DFT results

KLu(CO3)2 (C2/c) / r2SCAN / electron density-of-states effective mass 1.4 m0 / effective density of states in the conduction band at 300 K 4.2e+19 cm⁻³ / splitting between the lowest and second-lowest conduction bands 0.24 eV / hole eff. mass 3.4 m0 / density-of-states mass md* for holes 7.1 m0 / valence band effective density of states Nv at 300 K 4.7e+20 cm⁻³
trigonal K4Hf5O12 (potassium hafnium oxide) (P-3m1, #164) / r2SCAN / electron density-of-states effective mass 1.1 m0 / effective density of states in the conduction band at 300 K 3e+19 cm⁻³ / splitting between the lowest and second-lowest conduction bands 0.87 eV / hole eff. mass 2.3 m0 / density-of-states mass md* for holes 2.9 m0 / valence band effective density of states Nv at 300 K 1.2e+20 cm⁻³
monoclinic Si(NH2)2F2 (C2/m, #12) / r2SCAN+rVV10 / electron density-of-states effective mass 0.50 m0 / effective density of states in the conduction band at 300 K 8.8e+18 cm⁻³ / splitting between the lowest and second-lowest conduction bands 1.69 eV / hole eff. mass 1.3 m0 / density-of-states mass md* for holes 7.6 m0 / valence band effective density of states Nv at 300 K 5.2e+20 cm⁻³
Cs2PoO3 (P321) / r2SCAN+rVV10 / electron density-of-states effective mass 2.2 m0 / effective density of states in the conduction band at 300 K 8.3e+19 cm⁻³ / splitting between the lowest and second-lowest conduction bands 0.60 eV / hole eff. mass 4.2 m0 / density-of-states mass md* for holes 3.7 m0 / valence band effective density of states Nv at 300 K 1.8e+20 cm⁻³
rhombohedral MnPaBr6 (manganese protactinium bromide) (R-3, #148) / r2SCAN+U+rVV10 / electron density-of-states effective mass 4.3 m0 / effective density of states in the conduction band at 300 K 2.2e+20 cm⁻³ / ΔE to next CB (same spin) 0.06 eV / separation between the spin-up and spin-down conduction band minima 0.49 eV / density-of-states mass md* for holes 26 m0 / valence band effective density of states Nv at 300 K 3.4e+21 cm⁻³
trigonal BaPaMoO6 (barium protactinium molybdenum oxide) (P-31c, #163) / r2SCAN / electron density-of-states effective mass 2.3 m0 / effective density of states in the conduction band at 300 K 8.8e+19 cm⁻³ / ΔE to next CB (same spin) 0.00 eV / separation between the spin-up and spin-down conduction band minima 0.40 eV / hole eff. mass 22 m0 / density-of-states mass md* for holes 10 m0
triclinic C12H8CuIN4 (P-1, #2) / r2SCAN+rVV10 / electron density-of-states effective mass 6.7 m0 / effective density of states in the conduction band at 300 K 4.4e+20 cm⁻³ / splitting between the lowest and second-lowest conduction bands 0.01 eV / hole eff. mass 4.5 m0 / density-of-states mass md* for holes 7.9 m0 / valence band effective density of states Nv at 300 K 5.6e+20 cm⁻³
monoclinic Ca4ErO(BO3)3 (Cm, #8) / r2SCAN / electron density-of-states effective mass 0.65 m0 / effective density of states in the conduction band at 300 K 1.3e+19 cm⁻³ / splitting between the lowest and second-lowest conduction bands 0.78 eV / hole eff. mass 4.4 m0 / density-of-states mass md* for holes 5.6 m0 / valence band effective density of states Nv at 300 K 3.3e+20 cm⁻³
Pb2Sb2S5 (Pnma) / r2SCAN+rVV10 / electron density-of-states effective mass 0.99 m0 / effective density of states in the conduction band at 300 K 2.5e+19 cm⁻³ / splitting between the lowest and second-lowest conduction bands 0.00 eV / hole eff. mass 0.82 m0 / density-of-states mass md* for holes 1.3 m0 / valence band effective density of states Nv at 300 K 3.5e+19 cm⁻³
monoclinic AcPuO5H (C2/c, #15) / r2SCAN / electron density-of-states effective mass 11 m0 / effective density of states in the conduction band at 300 K 9.1e+20 cm⁻³ / ΔE to next CB (same spin) 0.18 eV / hole eff. mass 18 m0 / density-of-states mass md* for holes 12 m0 / valence band effective density of states Nv at 300 K 1e+21 cm⁻³
monoclinic Sr2PH (P21/c, #14) / r2SCAN / electron density-of-states effective mass 2.4 m0 / effective density of states in the conduction band at 300 K 9.2e+19 cm⁻³ / splitting between the lowest and second-lowest conduction bands 0.00 eV / hole eff. mass 0.89 m0 / density-of-states mass md* for holes 1.2 m0 / valence band effective density of states Nv at 300 K 3.2e+19 cm⁻³
monoclinic Ca3In2N4 (calcium indium nitride) (C2/c, #15) / r2SCAN / electron density-of-states effective mass 0.21 m0 / effective density of states in the conduction band at 300 K 2.5e+18 cm⁻³ / splitting between the lowest and second-lowest conduction bands 1.34 eV / hole eff. mass 0.81 m0 / density-of-states mass md* for holes 0.89 m0 / valence band effective density of states Nv at 300 K 2.1e+19 cm⁻³
Sr3AcRhO6 (R-3c) / r2SCAN / electron density-of-states effective mass 13 m0 / effective density of states in the conduction band at 300 K 1.2e+21 cm⁻³ / splitting between the lowest and second-lowest conduction bands 0.00 eV / hole eff. mass 3.5 m0 / density-of-states mass md* for holes 7.0 m0 / valence band effective density of states Nv at 300 K 4.6e+20 cm⁻³
tetragonal ZnNiGeO4 (P4122, #91) / r2SCAN+U / electron density-of-states effective mass 0.30 m0 / effective density of states in the conduction band at 300 K 4.1e+18 cm⁻³ / ΔE to next CB (same spin) 1.39 eV / hole eff. mass 4.7 m0 / density-of-states mass md* for holes 7.7 m0 / valence band effective density of states Nv at 300 K 5.4e+20 cm⁻³
hexagonal Cs-Na-Bi compound Cs2NaBi (P63/mmc, #194) / r2SCAN+rVV10 / electron density-of-states effective mass 0.15 m0 / effective density of states in the conduction band at 300 K 1.5e+18 cm⁻³ / splitting between the lowest and second-lowest conduction bands 1.41 eV / hole eff. mass 2.8 m0 / density-of-states mass md* for holes 7.7 m0 / valence band effective density of states Nv at 300 K 5.4e+20 cm⁻³
monoclinic CaB12H12 (C2/c, #15) / r2SCAN / electron density-of-states effective mass 0.70 m0 / effective density of states in the conduction band at 300 K 1.5e+19 cm⁻³ / splitting between the lowest and second-lowest conduction bands 0.32 eV / hole eff. mass 5.6 m0 / density-of-states mass md* for holes 7.8 m0 / valence band effective density of states Nv at 300 K 5.5e+20 cm⁻³
monoclinic NaPb2PuCl8 (sodium lead plutonium chloride) (P2/m, #10) / r2SCAN+rVV10 / electron density-of-states effective mass 9.8 m0 / effective density of states in the conduction band at 300 K 7.7e+20 cm⁻³ / ΔE to next CB (same spin) 0.02 eV / separation between the spin-up and spin-down conduction band minima 1.48 eV / density-of-states mass md* for holes 21 m0 / valence band effective density of states Nv at 300 K 2.4e+21 cm⁻³
InGeSe3 (P-31m) / r2SCAN+rVV10 / electron density-of-states effective mass 0.14 m0 / effective density of states in the conduction band at 300 K 1.3e+18 cm⁻³ / splitting between the lowest and second-lowest conduction bands 0.61 eV / hole eff. mass 0.88 m0 / density-of-states mass md* for holes 3.5 m0 / valence band effective density of states Nv at 300 K 1.7e+20 cm⁻³
orthorhombic TlZnRuF6 (thallium zinc ruthenium fluoride) (Imma, #74) / r2SCAN / electron density-of-states effective mass 21 m0 / effective density of states in the conduction band at 300 K 2.4e+21 cm⁻³ / ΔE to next CB (same spin) 1.20 eV / hole eff. mass 7.3 m0 / density-of-states mass md* for holes 14 m0 / valence band effective density of states Nv at 300 K 1.3e+21 cm⁻³
monoclinic Li3BiMnO6 (lithium bismuth manganese oxide) (C2, #5) / r2SCAN+U / electron density-of-states effective mass 1.2 m0 / effective density of states in the conduction band at 300 K 3.3e+19 cm⁻³ / ΔE to next CB (same spin) 0.32 eV / hole eff. mass 14 m0 / density-of-states mass md* for holes 19 m0 / valence band effective density of states Nv at 300 K 2.1e+21 cm⁻³
monoclinic SnV3O9 (tin vanadium oxide) (Cc, #9) / r2SCAN+U / electron density-of-states effective mass 1.1 m0 / effective density of states in the conduction band at 300 K 2.7e+19 cm⁻³ / ΔE to next CB (same spin) 0.22 eV / separation between the spin-up and spin-down conduction band minima 0.30 eV / hole eff. mass 4.5 m0 / density-of-states mass md* for holes 4.7 m0
monoclinic LiTi3O6 (lithium titanium oxide) (Cm, #8) / r2SCAN+U / electron density-of-states effective mass 7.3 m0 / effective density of states in the conduction band at 300 K 4.9e+20 cm⁻³ / ΔE to next CB (same spin) 0.15 eV / hole eff. mass 6.2 m0 / density-of-states mass md* for holes 10 m0 / valence band effective density of states Nv at 300 K 8.1e+20 cm⁻³
monoclinic C5H10N2O2 (P21/c, #14) / r2SCAN+rVV10 / electron density-of-states effective mass 2.7 m0 / effective density of states in the conduction band at 300 K 1.1e+20 cm⁻³ / splitting between the lowest and second-lowest conduction bands 0.12 eV / hole eff. mass 4.9 m0 / density-of-states mass md* for holes 9.7 m0 / valence band effective density of states Nv at 300 K 7.6e+20 cm⁻³
orthorhombic KSrVO4 (potassium strontium vanadium oxide) (P212121, #19) / r2SCAN / electron density-of-states effective mass 17 m0 / effective density of states in the conduction band at 300 K 1.8e+21 cm⁻³ / splitting between the lowest and second-lowest conduction bands 0.00 eV / hole eff. mass 3.1 m0 / density-of-states mass md* for holes 4.1 m0 / valence band effective density of states Nv at 300 K 2.1e+20 cm⁻³
C9H9N3O2 (P-1) / r2SCAN+rVV10 / electron density-of-states effective mass 6.9 m0 / effective density of states in the conduction band at 300 K 4.6e+20 cm⁻³ / splitting between the lowest and second-lowest conduction bands 0.11 eV / hole eff. mass 14 m0 / density-of-states mass md* for holes 12 m0 / valence band effective density of states Nv at 300 K 1.1e+21 cm⁻³
monoclinic Na2CeAcTe4 (sodium cerium actinium telluride) (P2/m, #10) / r2SCAN+rVV10 / electron density-of-states effective mass 15 m0 / effective density of states in the conduction band at 300 K 1.5e+21 cm⁻³ / ΔE to next CB (same spin) 0.00 eV / density-of-states mass md* for holes 26 m0 / valence band effective density of states Nv at 300 K 3.3e+21 cm⁻³ / splitting between the top valence band and the next same-spin band 0.71 eV
Zr(HPO3)2 (P-3) / r2SCAN+rVV10 / electron density-of-states effective mass 1.4 m0 / effective density of states in the conduction band at 300 K 4.2e+19 cm⁻³ / splitting between the lowest and second-lowest conduction bands 0.24 eV / hole eff. mass 2.8 m0 / density-of-states mass md* for holes 4.7 m0 / valence band effective density of states Nv at 300 K 2.5e+20 cm⁻³
triclinic Ag(C2H6N2S)(CN) (P-1, #2) / r2SCAN+rVV10 / electron density-of-states effective mass 3.0 m0 / effective density of states in the conduction band at 300 K 1.3e+20 cm⁻³ / splitting between the lowest and second-lowest conduction bands 0.26 eV / hole eff. mass 1.8 m0 / density-of-states mass md* for holes 3.9 m0 / valence band effective density of states Nv at 300 K 1.9e+20 cm⁻³
trigonal YCdIO6 (P-31c, #163) / r2SCAN / electron density-of-states effective mass 0.41 m0 / effective density of states in the conduction band at 300 K 6.7e+18 cm⁻³ / splitting between the lowest and second-lowest conduction bands 1.24 eV / hole eff. mass 4.7 m0 / density-of-states mass md* for holes 13 m0 / valence band effective density of states Nv at 300 K 1.2e+21 cm⁻³
Sr2YPaP4 (P2/m) / r2SCAN+rVV10 / electron density-of-states effective mass 0.51 m0 / effective density of states in the conduction band at 300 K 9.2e+18 cm⁻³ / splitting between the lowest and second-lowest conduction bands 0.04 eV / hole eff. mass 0.51 m0 / density-of-states mass md* for holes 0.71 m0 / valence band effective density of states Nv at 300 K 1.5e+19 cm⁻³
LiRa3IrO6 (C2/c) / r2SCAN / electron density-of-states effective mass 7.4 m0 / effective density of states in the conduction band at 300 K 5e+20 cm⁻³ / ΔE to next CB (same spin) 0.01 eV / hole eff. mass 18 m0 / density-of-states mass md* for holes 10 m0 / valence band effective density of states Nv at 300 K 8.2e+20 cm⁻³
hexagonal Zn2Mo3O8 (zinc molybdenum oxide) (P63mc, #186) / r2SCAN+U / electron density-of-states effective mass 19 m0 / effective density of states in the conduction band at 300 K 2.1e+21 cm⁻³ / splitting between the lowest and second-lowest conduction bands 0.00 eV / hole eff. mass 12 m0 / density-of-states mass md* for holes 19 m0 / valence band effective density of states Nv at 300 K 2.1e+21 cm⁻³